1. interstitial C near the interface of SiO2 on 4H-SiC(11-20), 0.8 Å into the amorphous SiO2 from interface 1, bonded to 1 C + 1 O at charge +2, bonded to 1 C + 1 O + 1 Si at charge 0: HSE06 (remark: one site in one model; this method missed its lab check) ε(+2/0) − E_VBM, 4H-SiC 1.30 eV, depth of the +2/0 charge transition level below the conduction band edge of 4H-SiC 1.83 eV, +2/0 trap level above the valence band edge of amorphous SiO2 3.69 eV, CTL (+2/0) depth below the a-SiO2 CBM 3.78 eV